Calculated properties

BaLa3Fe4O12 (Cm); r2SCAN+U; formation energy: -2.67 eV atom⁻¹
Mo3O3Cl11 (Cm); r2SCAN+U+rVV10; formation energy: -1.09 eV atom⁻¹
Si (P41212); DFT (r2SCAN); formation energy: 0.05 eV atom⁻¹
TlLuYCl7 (R3); hybrid DFT (HSE06); formation energy: -2.17 eV atom⁻¹
LiBeN (P63/mmc); DFT (PBE); formation energy: -0.83 eV atom⁻¹
Ac2NiReO6 (P21/c); r2SCAN+U; formation energy: -2.68 eV atom⁻¹
RbLu2NbO6 (C2/m); hybrid DFT (HSE06); formation energy: -3.04 eV atom⁻¹
LiSbO3 (Pnna); hybrid DFT (HSE06); formation energy: -1.71 eV atom⁻¹
In2TiBr6 (R-3); r2SCAN+rVV10; formation energy: -1.10 eV atom⁻¹
CaCu2Ga (R-3m); DFT (r2SCAN); formation energy: -0.30 eV atom⁻¹
La3Mg4Ag2 (P-62m); DFT (PBE); formation energy: -0.20 eV atom⁻¹
L10 CoNi; DFT (PBE); formation energy: 0.00 eV atom⁻¹
ZrNiBe (Pnma); DFT (r2SCAN); formation energy: -0.39 eV atom⁻¹
RaBaPbO4 (P4/mmm); DFT (r2SCAN); formation energy: -2.17 eV atom⁻¹
Na2SbAsSe4 (P1); DFT (r2SCAN); formation energy: -0.70 eV atom⁻¹
Bi2O3 (C2/c); DFT (r2SCAN); formation energy: -1.24 eV atom⁻¹; vs lab value: Bi2O3 (P21/c): formation enthalpy = -577 kJ/mol (298 K)
Fe2O(SO4)F2 (Ima2); DFT (PBE); formation energy: -1.48 eV atom⁻¹
BiO2 (C2/c); DFT (LDA); formation energy: -1.27 eV atom⁻¹
ordered HfSiSe0.5S0.5 (P4/nmm); DFT (r2SCAN); formation energy: -1.17 eV atom⁻¹
LiNiMnO4 (Imma); DFT (r2SCAN); formation energy: -1.81 eV atom⁻¹
CaNiMnO5 (P-1); r2SCAN+U; formation energy: -1.90 eV atom⁻¹
Er2O2Se (P-3m1); DFT (r2SCAN); formation energy: -3.47 eV atom⁻¹
ThS2O7(SO4) (C2); r2SCAN+rVV10; formation energy: -1.98 eV atom⁻¹
Rb2Ba2V3F12 (R-3m); r2SCAN+U; formation energy: -3.33 eV atom⁻¹
KCr3S5 (C2/m); DFT (PBE); formation energy: -0.87 eV atom⁻¹
PtTe2Cl6 (P-1); r2SCAN+D4; formation energy: -0.67 eV atom⁻¹
BaAu2Ge2 (P4/nmm); DFT (r2SCAN); formation energy: -0.53 eV atom⁻¹
Fe3ScO6 (R3); DFT (r2SCAN); formation energy: -2.19 eV atom⁻¹
SrIr2B2 (Fddd); DFT (PBE); formation energy: -0.62 eV atom⁻¹
Cs2Cu2PdO4 (P21/m); DFT (r2SCAN); formation energy: -0.97 eV atom⁻¹
Tl2PdBr6 (Fm-3m); r2SCAN+rVV10; formation energy: -0.65 eV atom⁻¹
ordered GaSe0.5S0.5 (P-3m1); r2SCAN+rVV10; formation energy: -0.71 eV atom⁻¹